Relaxed structures from a DFT study of interstitial He at the threading edge (a-type) dislocation in SiC (P63mc)

They can include metastable forms and reference structures, such as a clean host or a free molecule. Learned potentials proposed many of the starting structures, and made any amorphous part.

The defect in the dipole's cell (C240HeSi240), relaxed in r2SCAN:
481
Lattice="13.9724 -16.1839 0.0157 16.7774 16.1839 -0.0009 0 0 10.0766" pbc="T T T"
Si 3.01 -3.272 0.007
Si 8.903 -3.335 0.009
Si 11.851 -3.2 0.008
Si 9.943 -0.525 0.008
Si 12.953 -0.444 0.006
Si 4.048 2.111 0.01
Si 7.643 2.099 0.023
Si 10.841 2.243 0.003
Si 9.005 4.914 0.002
Si 21.183 5.189 0.01
Si 16.814 13.045 0.001
Si 4.808 -0.773 0.077
Si 7.113 -0.805 0.112
Si 19.152 -0.241 0.067
C 14.845 -13.964 1.9
C 10.425 -11.255 1.89
C 13.495 -11.274 1.898
C 16.628 -11.308 1.908
C 8.994 -8.602 1.884
C 12.037 -8.608 1.893
C 15.117 -8.585 1.901
C 18.234 -8.56 1.907
C 21.332 -8.539 1.91
C 7.483 -6.014 1.877
C 10.503 -5.968 1.887
C 13.53 -5.905 1.896
C 16.62 -5.838 1.9
C 22.904 -5.761 1.906
C 19.764 -5.723 1.911
C 5.959 -3.474 1.85
C 8.908 -3.37 1.885
C 3.026 -3.265 1.888
C 11.851 -3.227 1.897
C 14.884 -3.162 1.899
C 24.627 -3.082 1.908
C 18.021 -3.039 1.909
C 21.404 -2.942 1.89
C 7.3 -0.765 1.936
C 4.68 -0.68 1.927
C 1.841 -0.492 1.875
C 10.029 -0.547 1.886
C 12.959 -0.455 1.89
C 15.954 -0.384 1.892
C 26.552 -0.413 1.898
C 29.6 -0.443 1.897
C 23.488 -0.312 1.884
C 18.905 -0.093 1.872
C 4.104 2.1 1.897
C 7.498 2.057 1.905
C 10.766 2.213 1.894
C 13.866 2.302 1.883
C 25.489 2.301 1.882
C 28.515 2.251 1.892
C 16.829 2.416 1.864
C 22.57 2.457 1.865
C 19.71 2.599 1.851
C 5.817 4.818 1.894
C 8.972 4.887 1.902
C 12.096 4.975 1.892
C 15.147 5.044 1.882
C 24.186 5.014 1.879
C 18.144 5.119 1.875
C 21.177 5.13 1.882
C 22.723 7.643 1.879
C 10.469 7.67 1.893
C 13.56 7.7 1.888
C 16.607 7.722 1.883
C 19.65 7.691 1.88
C 21.201 10.213 1.875
C 18.179 10.33 1.884
C 12.059 10.385 1.889
C 15.139 10.378 1.886
C 16.822 13.031 1.888
C 13.771 13.062 1.889
Si 13.212 -14.859 2.527
Si 11.919 -12.162 2.526
Si 15.017 -12.182 2.524
Si 10.498 -9.496 2.525
Si 13.565 -9.494 2.526
Si 16.671 -9.489 2.527
Si 19.788 -9.506 2.527
Si 8.999 -6.866 2.524
Si 5.947 -6.825 2.523
Si 12.03 -6.84 2.525
Si 15.096 -6.782 2.526
Si 18.216 -6.707 2.528
Si 21.33 -6.678 2.533
Si 4.451 -4.252 2.516
Si 7.455 -4.299 2.516
Si 10.421 -4.218 2.522
Si 13.411 -4.119 2.524
Si 16.512 -4.026 2.526
Si 26.148 -4.011 2.535
Si 19.73 -3.851 2.541
Si 22.981 -3.939 2.548
Si 5.979 -1.773 2.511
Si 8.728 -1.626 2.521
Si 3.194 -1.504 2.534
Si 11.564 -1.441 2.521
Si 14.544 -1.374 2.514
Si 24.945 -1.307 2.54
Si 28.018 -1.346 2.532
Si 17.634 -1.229 2.496
Si 5.705 0.98 2.472
Si 9.276 1.173 2.506
Si 2.37 1.257 2.506
Si 12.427 1.32 2.513
Si 15.457 1.399 2.508
Si 23.932 1.444 2.532
Si 26.927 1.357 2.528
Si 18.369 1.557 2.479
Si 4.207 3.917 2.502
Si 7.416 3.896 2.501
Si 10.586 4.018 2.511
Si 13.674 4.093 2.514
Si 25.646 4.067 2.523
Si 16.685 4.172 2.51
Si 22.647 4.209 2.531
Si 19.666 4.3 2.528
Si 8.927 6.723 2.517
Si 12.033 6.777 2.518
Si 15.096 6.815 2.518
Si 18.123 6.849 2.521
Si 21.181 6.843 2.525
Si 24.228 6.753 2.523
Si 19.666 9.414 2.522
Si 10.484 9.489 2.519
Si 13.588 9.484 2.518
Si 16.64 9.474 2.521
Si 15.262 12.148 2.52
Si 18.271 12.079 2.522
Si 17.07 14.806 2.517
Si 22 -1.263 2.632
Si 21.078 1.752 2.65
He 19.799 -1.58 3.558
C 5.958 -1.863 4.328
C 13.262 -14.864 4.427
C 11.942 -12.169 4.421
C 15.036 -12.185 4.424
C 10.506 -9.504 4.416
C 13.574 -9.5 4.422
C 16.676 -9.492 4.429
C 19.79 -9.521 4.436
C 9.002 -6.877 4.407
C 12.029 -6.852 4.416
C 5.944 -6.835 4.403
C 15.092 -6.79 4.426
C 18.217 -6.714 4.435
C 21.329 -6.692 4.44
C 4.445 -4.281 4.388
C 7.455 -4.33 4.392
C 10.417 -4.244 4.406
C 13.389 -4.135 4.419
C 16.49 -4.038 4.431
C 26.174 -4.021 4.435
C 19.738 -3.841 4.449
C 8.753 -1.704 4.401
C 3.238 -1.526 4.408
C 11.52 -1.469 4.415
C 14.487 -1.401 4.411
C 28.078 -1.359 4.425
C 17.562 -1.282 4.404
C 22.075 -1.32 4.374
C 25.019 -1.309 4.426
C 5.653 1.058 4.417
C 9.251 1.173 4.423
C 2.409 1.26 4.417
C 12.373 1.308 4.419
C 26.978 1.348 4.421
C 15.395 1.385 4.413
C 23.977 1.42 4.411
C 18.288 1.599 4.393
C 21.104 1.644 4.406
C 4.211 3.925 4.412
C 7.407 3.868 4.416
C 10.573 4.006 4.416
C 13.654 4.077 4.414
C 25.663 4.057 4.416
C 16.664 4.17 4.408
C 22.665 4.202 4.406
C 19.65 4.284 4.404
C 8.921 6.707 4.42
C 12.031 6.763 4.417
C 15.092 6.807 4.412
C 18.117 6.843 4.404
C 21.177 6.835 4.402
C 24.235 6.752 4.408
C 19.664 9.403 4.4
C 10.494 9.469 4.423
C 13.598 9.475 4.415
C 16.647 9.467 4.408
C 15.29 12.137 4.411
C 18.29 12.068 4.401
C 17.124 14.79 4.412
C 23.001 -3.987 4.457
Si 14.876 -13.97 5.048
Si 10.439 -11.265 5.045
Si 13.51 -11.282 5.045
Si 16.634 -11.314 5.041
Si 8.998 -8.608 5.044
Si 12.04 -8.617 5.045
Si 15.118 -8.593 5.044
Si 18.235 -8.571 5.046
Si 21.331 -8.552 5.049
Si 7.479 -6.034 5.043
Si 10.497 -5.985 5.044
Si 13.519 -5.917 5.044
Si 16.611 -5.849 5.046
Si 19.765 -5.734 5.047
Si 5.954 -3.522 5.046
Si 8.896 -3.426 5.049
Si 3.05 -3.281 5.035
Si 11.82 -3.244 5.043
Si 14.848 -3.177 5.043
Si 24.66 -3.083 5.048
Si 4.793 -0.699 5.002
Si 12.886 -0.469 5.047
Si 15.85 -0.377 5.047
Si 26.62 -0.424 5.047
Si 23.536 -0.346 5.026
Si 7.488 2.014 5.039
Si 4.104 2.113 5.023
Si 10.739 2.207 5.039
Si 28.552 2.241 5.048
Si 13.824 2.289 5.042
Si 25.519 2.286 5.047
Si 22.583 2.442 5.032
Si 19.722 2.55 5.04
Si 5.816 4.805 5.032
Si 8.963 4.864 5.028
Si 12.085 4.962 5.035
Si 15.133 5.038 5.039
Si 24.196 5.013 5.044
Si 18.14 5.111 5.043
Si 21.174 5.11 5.034
Si 22.718 7.632 5.041
Si 10.472 7.654 5.035
Si 13.561 7.693 5.037
Si 16.609 7.716 5.039
Si 19.649 7.682 5.039
Si 21.199 10.199 5.041
Si 18.189 10.323 5.037
Si 12.073 10.377 5.038
Si 15.154 10.372 5.038
Si 16.856 13.023 5.037
Si 13.808 13.056 5.035
Si 22.919 -5.788 5.056
Si 17.994 -3.063 5.052
Si 21.47 -2.947 5.066
Si 7.27 -1.027 5.099
Si 9.956 -0.564 5.064
Si 1.918 -0.502 5.057
Si 29.665 -0.453 5.054
Si 18.611 -0.022 5.128
Si 16.775 2.426 5.051
C 14.866 -13.966 6.942
C 13.503 -11.27 6.934
C 16.626 -11.306 6.937
C 10.437 -11.249 6.931
C 9.004 -8.583 6.924
C 12.039 -8.598 6.931
C 15.116 -8.584 6.938
C 18.234 -8.574 6.945
C 21.332 -8.549 6.948
C 7.485 -6.001 6.917
C 10.495 -5.949 6.926
C 13.522 -5.897 6.934
C 16.615 -5.844 6.943
C 19.754 -5.741 6.948
C 5.954 -3.499 6.907
C 8.871 -3.353 6.915
C 3.042 -3.279 6.905
C 11.814 -3.22 6.927
C 14.86 -3.161 6.934
C 18.004 -3.064 6.945
C 24.607 -3.066 6.947
C 5.133 -0.784 6.876
C 6.771 -0.809 6.889
C 2.039 -0.508 6.939
C 9.8 -0.55 6.941
C 12.86 -0.464 6.933
C 15.892 -0.402 6.927
C 26.61 -0.418 6.938
C 29.685 -0.449 6.942
C 18.928 -0.297 6.896
C 23.564 -0.338 6.912
C 4.106 2.116 6.927
C 7.579 2.09 6.937
C 10.786 2.229 6.935
C 28.542 2.248 6.936
C 13.863 2.298 6.932
C 25.517 2.3 6.932
C 16.849 2.38 6.93
C 22.623 2.54 6.897
C 19.73 2.585 6.903
C 5.827 4.798 6.933
C 8.989 4.9 6.924
C 12.103 4.986 6.927
C 15.156 5.04 6.925
C 24.203 5.05 6.922
C 18.151 5.124 6.919
C 21.178 5.172 6.903
C 10.469 7.68 6.931
C 13.564 7.707 6.928
C 16.611 7.73 6.921
C 19.646 7.71 6.914
C 22.723 7.668 6.917
C 21.197 10.222 6.914
C 18.183 10.338 6.917
C 12.057 10.396 6.931
C 15.147 10.387 6.925
C 16.85 13.034 6.92
C 13.785 13.067 6.924
C 22.885 -5.744 6.956
C 21.325 -2.877 6.963
Si 4.58 -2.492 7.546
Si 22.328 0.837 7.533
Si 20.113 0.905 7.545
Si 16.52 -13.109 7.57
Si 13.355 -13.048 7.568
Si 11.987 -10.37 7.565
Si 15.08 -10.388 7.565
Si 18.226 -10.429 7.567
Si 8.96 -10.318 7.566
Si 7.488 -7.716 7.564
Si 10.52 -7.706 7.565
Si 13.566 -7.69 7.565
Si 16.661 -7.667 7.566
Si 19.776 -7.609 7.568
Si 22.877 -7.591 7.574
Si 5.957 -5.183 7.564
Si 8.962 -5.099 7.568
Si 11.967 -5.005 7.563
Si 15.023 -4.963 7.564
Si 18.137 -4.884 7.566
Si 24.492 -4.866 7.568
Si 21.317 -4.777 7.571
Si 7.342 -2.548 7.57
Si 10.244 -2.331 7.565
Si 13.253 -2.255 7.562
Si 16.327 -2.193 7.564
Si 26.261 -2.19 7.567
Si 19.518 -2.069 7.556
Si 23.086 -2.08 7.568
Si 3.757 0.341 7.567
Si 8.085 0.337 7.587
Si 0.564 0.447 7.56
Si 11.224 0.453 7.569
Si 14.276 0.521 7.569
Si 25.164 0.535 7.564
Si 28.214 0.48 7.571
Si 17.261 0.623 7.58
Si 5.835 2.928 7.57
Si 9.118 3.093 7.558
Si 12.268 3.196 7.561
Si 27.07 3.171 7.566
Si 15.304 3.269 7.566
Si 24.122 3.317 7.561
Si 18.245 3.396 7.563
Si 21.191 3.477 7.551
Si 7.385 5.775 7.554
Si 10.516 5.862 7.556
Si 13.607 5.922 7.558
Si 16.635 5.98 7.56
Si 19.657 5.995 7.561
Si 22.712 5.954 7.562
Si 21.188 8.51 7.56
Si 12.019 8.598 7.557
Si 15.095 8.617 7.558
Si 18.141 8.595 7.558
Si 19.729 11.16 7.557
Si 13.636 11.288 7.555
Si 16.705 11.265 7.556
Si 18.426 13.903 7.556
Si 15.384 13.962 7.554
C 8.948 -10.313 9.448
C 7.491 -7.699 9.443
C 5.962 -5.152 9.435
C 8.98 -5.08 9.45
C 4.524 -2.478 9.429
C 7.401 -2.505 9.435
C 3.569 0.37 9.435
C 8.283 0.377 9.442
C 17.427 0.621 9.44
C 22.037 0.848 9.428
C 20.402 0.895 9.429
C 15.349 3.282 9.445
C 24.089 3.319 9.436
C 18.286 3.396 9.428
C 21.196 3.527 9.419
C 16.648 5.984 9.444
C 19.66 6.012 9.439
C 22.716 5.972 9.439
C 21.193 8.523 9.442
C 15.093 8.623 9.45
C 18.137 8.603 9.446
C 19.715 11.166 9.446
C 16.688 11.275 9.45
C 18.376 13.915 9.447
C 15.336 13.97 9.449
C 14.438 -15.723 9.46
C 16.491 -13.099 9.473
C 13.319 -13.037 9.463
C 11.974 -10.361 9.458
C 15.07 -10.379 9.467
C 18.226 -10.428 9.474
C 10.521 -7.697 9.453
C 13.567 -7.678 9.462
C 16.665 -7.659 9.468
C 19.775 -7.598 9.475
C 22.876 -7.584 9.476
C 11.983 -4.988 9.458
C 15.041 -4.947 9.463
C 18.149 -4.867 9.47
C 24.478 -4.858 9.47
C 21.316 -4.775 9.475
C 10.297 -2.306 9.454
C 13.306 -2.236 9.459
C 16.382 -2.175 9.465
C 26.213 -2.185 9.468
C 23.033 -2.085 9.472
C 19.576 -2.048 9.482
C 11.337 0.476 9.45
C 14.378 0.537 9.455
C 25.037 0.549 9.458
C 28.131 0.49 9.462
C 5.84 2.888 9.467
C 9.151 3.11 9.466
C 12.309 3.212 9.457
C 27.033 3.183 9.453
C 7.386 5.778 9.461
C 10.526 5.873 9.459
C 13.62 5.933 9.451
C 12.016 8.606 9.455
C 13.617 11.296 9.452
Si 14.815 -13.96 10.087
Si 13.482 -11.264 10.085
Si 16.61 -11.3 10.087
Si 10.416 -11.241 10.083
Si 8.995 -8.577 10.082
Si 12.033 -8.591 10.083
Si 15.112 -8.577 10.084
Si 18.233 -8.568 10.085
Si 21.332 -8.54 10.088
Si 7.484 -5.979 10.082
Si 10.503 -5.942 10.082
Si 13.532 -5.885 10.082
Si 16.625 -5.832 10.082
Si 19.756 -5.738 10.086
Si 22.886 -5.737 10.084
Si 5.955 -3.436 10.065
Si 14.897 -3.143 10.082
Si 24.581 -3.053 10.087
Si 18.041 -3.04 10.084
Si 21.328 -2.908 10.072
Si 1.907 -0.496 10.069
Si 16.009 -0.378 10.082
Si 26.507 -0.405 10.087
Si 29.6 -0.44 10.088
Si 23.353 -0.292 10.085
Si 13.922 2.314 10.075
Si 25.461 2.312 10.079
Si 28.49 2.256 10.084
Si 16.916 2.391 10.066
Si 22.557 2.523 10.069
Si 19.809 2.572 10.065
Si 5.827 4.798 10.071
Si 12.123 4.998 10.076
Si 24.182 5.046 10.078
Si 15.176 5.052 10.075
Si 18.177 5.125 10.076
Si 10.474 7.689 10.074
Si 13.567 7.716 10.075
Si 16.615 7.733 10.077
Si 19.65 7.723 10.081
Si 22.726 7.678 10.08
Si 21.202 10.243 10.079
Si 18.173 10.343 10.079
Si 12.047 10.406 10.073
Si 15.135 10.394 10.076
Si 13.75 13.079 10.075

The defect in the perfect supercell (C240HeSi240), relaxed in r2SCAN:
481
Lattice="15.3883 -15.992 0 15.3883 15.992 0 0 0 10.0766" pbc="T T T"
Si 13.847 -13.328 -0.001
Si 16.93 -13.328 -0.001
Si 15.388 -10.658 -0.001
C 13.843 -13.33 1.885
C 16.934 -13.331 1.885
C 15.388 -10.653 1.885
C 12.29 -10.649 1.878
C 18.487 -10.649 1.878
C 7.692 -7.995 1.887
C 10.767 -7.991 1.887
C 13.847 -7.993 1.888
C 16.93 -7.993 1.888
C 20.01 -7.991 1.887
C 6.155 -5.331 1.887
C 9.231 -5.329 1.887
C 12.309 -5.329 1.887
C 15.388 -5.33 1.887
C 18.467 -5.329 1.887
C 21.546 -5.329 1.887
C 24.622 -5.331 1.887
C 4.617 -2.667 1.887
C 7.694 -2.665 1.887
C 10.771 -2.664 1.887
C 13.849 -2.665 1.887
C 16.927 -2.665 1.887
C 20.005 -2.665 1.887
C 23.083 -2.665 1.887
C 26.16 -2.667 1.887
C 3.079 -0.004 1.888
C 6.156 0 1.887
C 9.233 0 1.887
C 12.311 0 1.887
C 15.388 0 1.887
C 18.466 0 1.887
C 21.543 0 1.887
C 24.621 0 1.887
C 27.698 -0.004 1.888
C 4.62 2.666 1.888
C 7.696 2.665 1.887
C 10.773 2.665 1.887
C 13.85 2.665 1.887
C 16.927 2.665 1.887
C 20.004 2.665 1.887
C 23.08 2.665 1.887
C 26.156 2.666 1.888
C 6.162 5.332 1.887
C 9.236 5.331 1.887
C 12.312 5.33 1.887
C 15.388 5.33 1.887
C 18.465 5.33 1.887
C 21.541 5.331 1.887
C 24.615 5.332 1.887
C 7.696 7.997 1.887
C 10.773 7.995 1.887
C 13.85 7.994 1.887
C 16.927 7.994 1.887
C 20.004 7.995 1.887
C 12.31 10.659 1.887
C 15.388 10.658 1.887
C 18.466 10.659 1.887
C 13.848 13.32 1.887
C 16.929 13.32 1.887
C 15.388 15.968 1.878
Si 15.388 -14.26 2.502
Si 13.811 -11.527 2.502
Si 16.966 -11.527 2.502
Si 9.23 -8.883 2.518
Si 12.305 -8.876 2.519
Si 15.388 -8.88 2.516
Si 18.472 -8.876 2.519
Si 21.547 -8.883 2.518
Si 7.693 -6.218 2.518
Si 10.77 -6.215 2.518
Si 13.848 -6.216 2.518
Si 16.928 -6.216 2.518
Si 20.007 -6.216 2.518
Si 23.084 -6.218 2.518
Si 6.156 -3.554 2.518
Si 9.232 -3.552 2.518
Si 12.31 -3.552 2.518
Si 15.388 -3.553 2.518
Si 18.466 -3.552 2.518
Si 21.544 -3.552 2.518
Si 24.621 -3.554 2.518
Si 1.543 -0.898 2.519
Si 4.618 -0.89 2.518
Si 7.694 -0.888 2.518
Si 10.772 -0.888 2.518
Si 13.85 -0.888 2.518
Si 16.927 -0.888 2.518
Si 20.005 -0.888 2.518
Si 23.082 -0.888 2.518
Si 26.159 -0.891 2.518
Si 29.234 -0.898 2.519
Si 3.081 1.775 2.516
Si 6.158 1.777 2.518
Si 9.234 1.777 2.518
Si 12.311 1.777 2.518
Si 15.388 1.777 2.518
Si 18.465 1.777 2.518
Si 21.542 1.777 2.518
Si 24.619 1.777 2.518
Si 27.695 1.775 2.516
Si 4.627 4.444 2.519
Si 7.698 4.442 2.518
Si 10.774 4.442 2.518
Si 13.85 4.441 2.518
Si 16.927 4.441 2.518
Si 20.003 4.442 2.518
Si 23.078 4.442 2.518
Si 26.15 4.444 2.519
Si 9.234 7.107 2.518
Si 12.311 7.106 2.518
Si 15.388 7.106 2.518
Si 18.465 7.106 2.518
Si 21.542 7.107 2.518
Si 10.772 9.771 2.518
Si 13.849 9.771 2.518
Si 16.927 9.771 2.518
Si 20.005 9.771 2.518
Si 12.309 12.434 2.518
Si 15.388 12.434 2.518
Si 18.468 12.434 2.518
He 15.388 -12.438 3.356
C 15.388 -14.245 4.421
C 13.823 -11.534 4.42
C 16.953 -11.534 4.42
C 9.231 -8.883 4.413
C 12.306 -8.879 4.413
C 15.388 -8.876 4.412
C 18.471 -8.879 4.413
C 21.546 -8.883 4.413
C 7.693 -6.219 4.413
C 10.77 -6.216 4.413
C 13.848 -6.216 4.413
C 16.928 -6.216 4.413
C 20.007 -6.216 4.413
C 23.083 -6.219 4.413
C 6.156 -3.555 4.413
C 9.232 -3.553 4.413
C 12.31 -3.552 4.413
C 15.388 -3.553 4.413
C 18.466 -3.552 4.413
C 21.544 -3.553 4.413
C 24.621 -3.555 4.413
C 1.541 -0.895 4.413
C 4.618 -0.891 4.413
C 7.695 -0.888 4.413
C 10.772 -0.888 4.413
C 13.85 -0.888 4.413
C 16.927 -0.888 4.413
C 20.005 -0.888 4.413
C 23.082 -0.888 4.413
C 26.158 -0.891 4.413
C 29.236 -0.895 4.413
C 3.085 1.773 4.412
C 6.158 1.777 4.413
C 9.234 1.777 4.413
C 12.311 1.777 4.413
C 15.388 1.777 4.413
C 18.465 1.777 4.413
C 21.542 1.777 4.413
C 24.618 1.777 4.413
C 27.692 1.773 4.412
C 4.623 4.444 4.413
C 7.698 4.442 4.413
C 10.773 4.442 4.413
C 13.85 4.441 4.413
C 16.927 4.441 4.413
C 20.003 4.442 4.413
C 23.079 4.442 4.413
C 26.154 4.444 4.413
C 9.234 7.107 4.413
C 12.311 7.107 4.413
C 15.388 7.106 4.413
C 18.466 7.107 4.413
C 21.543 7.107 4.413
C 10.771 9.771 4.413
C 13.849 9.771 4.413
C 16.927 9.771 4.413
C 20.005 9.771 4.413
C 12.309 12.435 4.413
C 15.388 12.435 4.413
C 18.468 12.435 4.413
Si 13.838 -13.333 5.043
Si 16.939 -13.333 5.043
Si 12.299 -10.654 5.045
Si 18.477 -10.654 5.045
Si 15.388 -10.648 5.043
Si 7.693 -7.995 5.037
Si 10.769 -7.992 5.037
Si 13.848 -7.992 5.036
Si 16.929 -7.992 5.036
Si 20.008 -7.992 5.037
Si 6.155 -5.331 5.037
Si 9.232 -5.329 5.037
Si 12.31 -5.329 5.037
Si 15.388 -5.329 5.037
Si 18.467 -5.329 5.037
Si 21.545 -5.329 5.037
Si 24.622 -5.331 5.037
Si 4.617 -2.667 5.037
Si 7.694 -2.665 5.037
Si 10.771 -2.664 5.037
Si 13.849 -2.665 5.037
Si 16.927 -2.665 5.037
Si 20.005 -2.664 5.037
Si 23.083 -2.665 5.037
Si 26.159 -2.667 5.037
Si 3.08 -0.003 5.037
Si 6.156 0 5.037
Si 9.233 0 5.037
Si 12.311 0 5.037
Si 15.388 0 5.037
Si 18.466 0 5.037
Si 21.543 0 5.037
Si 24.62 0 5.037
Si 27.697 -0.003 5.036
Si 4.62 2.665 5.037
Si 7.696 2.665 5.037
Si 10.773 2.665 5.037
Si 13.85 2.665 5.037
Si 16.927 2.665 5.037
Si 20.004 2.665 5.037
Si 23.08 2.665 5.037
Si 26.156 2.665 5.036
Si 6.16 5.332 5.037
Si 9.235 5.33 5.037
Si 12.312 5.33 5.037
Si 15.388 5.33 5.037
Si 18.465 5.33 5.037
Si 21.541 5.33 5.037
Si 24.616 5.332 5.037
Si 7.696 7.997 5.037
Si 10.772 7.995 5.037
Si 13.85 7.995 5.037
Si 16.927 7.995 5.037
Si 20.004 7.995 5.037
Si 12.31 10.659 5.037
Si 15.388 10.659 5.037
Si 18.466 10.659 5.037
Si 13.848 13.322 5.037
Si 16.929 13.322 5.037
Si 15.388 15.979 5.045
C 13.848 -13.327 6.929
C 16.929 -13.327 6.929
C 12.305 -10.658 6.931
C 15.388 -10.659 6.929
C 18.472 -10.658 6.931
C 7.693 -7.995 6.925
C 10.769 -7.993 6.925
C 13.848 -7.994 6.925
C 16.928 -7.994 6.925
C 20.007 -7.994 6.925
C 6.155 -5.331 6.925
C 9.232 -5.329 6.926
C 12.31 -5.33 6.926
C 15.388 -5.33 6.926
C 18.467 -5.33 6.926
C 21.545 -5.329 6.925
C 24.622 -5.331 6.925
C 4.617 -2.666 6.926
C 7.694 -2.665 6.926
C 10.771 -2.665 6.926
C 13.849 -2.665 6.926
C 16.927 -2.665 6.926
C 20.005 -2.665 6.926
C 23.083 -2.665 6.926
C 26.16 -2.666 6.926
C 3.078 -0.002 6.925
C 6.155 0 6.926
C 9.233 0 6.926
C 12.311 0 6.926
C 15.388 0 6.926
C 18.466 0 6.926
C 21.544 0 6.926
C 24.621 0 6.926
C 27.698 -0.002 6.925
C 4.618 2.666 6.925
C 7.695 2.665 6.926
C 10.773 2.665 6.926
C 13.85 2.665 6.926
C 16.927 2.665 6.925
C 20.004 2.665 6.925
C 23.081 2.665 6.926
C 26.159 2.666 6.925
C 6.159 5.331 6.925
C 9.235 5.33 6.925
C 12.311 5.33 6.925
C 15.388 5.33 6.925
C 18.465 5.33 6.925
C 21.542 5.33 6.925
C 24.618 5.332 6.925
C 7.696 7.997 6.925
C 10.772 7.995 6.925
C 13.85 7.995 6.925
C 16.927 7.995 6.925
C 20.004 7.995 6.925
C 12.311 10.66 6.925
C 15.388 10.659 6.925
C 18.466 10.66 6.925
C 13.849 13.323 6.925
C 16.928 13.323 6.925
C 15.388 15.985 6.931
Si 12.308 -12.437 7.558
Si 15.388 -12.438 7.558
Si 18.469 -12.437 7.558
Si 10.766 -9.77 7.558
Si 13.847 -9.771 7.558
Si 16.93 -9.771 7.558
Si 20.01 -9.77 7.558
Si 9.231 -7.106 7.556
Si 12.309 -7.106 7.556
Si 15.388 -7.107 7.557
Si 18.468 -7.106 7.556
Si 21.546 -7.106 7.556
Si 4.616 -4.443 7.556
Si 7.693 -4.441 7.557
Si 10.771 -4.441 7.557
Si 13.849 -4.442 7.557
Si 16.927 -4.442 7.557
Si 20.006 -4.441 7.557
Si 23.084 -4.442 7.557
Si 26.16 -4.443 7.556
Si 3.078 -1.779 7.556
Si 6.155 -1.777 7.557
Si 9.233 -1.776 7.557
Si 12.31 -1.777 7.557
Si 15.388 -1.777 7.557
Si 18.466 -1.777 7.557
Si 21.544 -1.777 7.557
Si 24.622 -1.777 7.557
Si 27.699 -1.779 7.556
Si 1.539 0.886 7.558
Si 4.617 0.888 7.557
Si 7.694 0.889 7.557
Si 10.772 0.888 7.557
Si 13.85 0.888 7.557
Si 16.927 0.888 7.557
Si 20.005 0.888 7.557
Si 23.082 0.889 7.557
Si 26.16 0.888 7.557
Si 29.238 0.886 7.558
Si 6.157 3.554 7.556
Si 9.234 3.554 7.557
Si 12.311 3.553 7.557
Si 15.388 3.553 7.556
Si 18.465 3.553 7.556
Si 21.543 3.554 7.556
Si 24.62 3.555 7.556
Si 7.697 6.22 7.556
Si 10.773 6.219 7.556
Si 13.85 6.218 7.556
Si 16.927 6.218 7.556
Si 20.004 6.219 7.556
Si 23.08 6.22 7.556
Si 9.234 8.884 7.556
Si 12.311 8.883 7.556
Si 15.388 8.883 7.556
Si 18.466 8.883 7.556
Si 21.542 8.884 7.556
Si 13.849 11.547 7.556
Si 16.927 11.547 7.556
Si 15.388 14.209 7.558
C 10.765 -9.769 9.45
C 20.011 -9.769 9.45
C 15.388 14.208 9.45
C 12.308 -12.437 9.451
C 15.388 -12.438 9.453
C 18.468 -12.437 9.451
C 13.847 -9.771 9.451
C 16.93 -9.771 9.451
C 9.23 -7.106 9.451
C 12.309 -7.106 9.451
C 15.388 -7.107 9.452
C 18.468 -7.106 9.451
C 21.546 -7.106 9.451
C 4.616 -4.443 9.451
C 7.693 -4.441 9.451
C 10.771 -4.441 9.451
C 13.849 -4.442 9.451
C 16.927 -4.442 9.451
C 20.006 -4.441 9.451
C 23.084 -4.441 9.451
C 26.161 -4.443 9.451
C 3.077 -1.779 9.451
C 6.155 -1.777 9.451
C 9.232 -1.777 9.451
C 12.31 -1.777 9.451
C 15.388 -1.777 9.451
C 18.466 -1.777 9.451
C 21.544 -1.777 9.451
C 24.622 -1.777 9.451
C 27.699 -1.779 9.451
C 1.539 0.886 9.451
C 4.616 0.889 9.452
C 7.694 0.889 9.451
C 10.772 0.888 9.451
C 13.85 0.888 9.451
C 16.927 0.888 9.451
C 20.005 0.888 9.451
C 23.082 0.889 9.451
C 26.16 0.889 9.452
C 29.238 0.886 9.451
C 6.157 3.555 9.451
C 9.234 3.554 9.451
C 12.311 3.553 9.451
C 15.388 3.553 9.451
C 18.465 3.553 9.451
C 21.543 3.554 9.451
C 24.619 3.555 9.451
C 7.697 6.22 9.451
C 10.773 6.219 9.451
C 13.85 6.218 9.451
C 16.927 6.218 9.451
C 20.003 6.219 9.451
C 23.079 6.22 9.451
C 9.235 8.885 9.451
C 12.311 8.883 9.451
C 15.388 8.883 9.451
C 18.465 8.883 9.451
C 21.542 8.885 9.451
C 13.849 11.547 9.451
C 16.927 11.547 9.451
Si 12.304 -10.657 10.067
Si 18.473 -10.657 10.067
Si 7.692 -7.995 10.075
Si 10.769 -7.993 10.075
Si 13.848 -7.994 10.075
Si 16.929 -7.994 10.075
Si 20.008 -7.993 10.075
Si 6.154 -5.331 10.075
Si 9.232 -5.329 10.075
Si 12.31 -5.33 10.075
Si 15.388 -5.33 10.075
Si 18.467 -5.33 10.075
Si 21.545 -5.329 10.075
Si 24.622 -5.331 10.075
Si 4.616 -2.666 10.075
Si 7.694 -2.665 10.075
Si 10.771 -2.665 10.075
Si 13.849 -2.665 10.075
Si 16.927 -2.665 10.075
Si 20.005 -2.665 10.075
Si 23.083 -2.665 10.075
Si 26.16 -2.666 10.075
Si 3.078 -0.002 10.075
Si 6.155 0 10.075
Si 9.233 0 10.075
Si 12.311 0 10.075
Si 15.388 0 10.075
Si 18.466 0 10.075
Si 21.544 0 10.075
Si 24.621 0 10.075
Si 27.699 -0.002 10.075
Si 4.618 2.666 10.075
Si 7.695 2.666 10.075
Si 10.773 2.665 10.075
Si 13.85 2.665 10.075
Si 16.927 2.665 10.075
Si 20.004 2.665 10.075
Si 23.081 2.666 10.075
Si 26.158 2.666 10.075
Si 6.159 5.332 10.075
Si 9.235 5.331 10.075
Si 12.311 5.33 10.075
Si 15.388 5.33 10.075
Si 18.465 5.33 10.075
Si 21.542 5.331 10.075
Si 24.617 5.332 10.075
Si 7.696 7.997 10.075
Si 10.773 7.995 10.075
Si 13.85 7.995 10.075
Si 16.927 7.995 10.075
Si 20.004 7.995 10.075
Si 12.311 10.659 10.075
Si 15.388 10.659 10.075
Si 18.466 10.659 10.075
Si 13.849 13.323 10.075
Si 16.928 13.323 10.075
Si 15.388 15.984 10.067
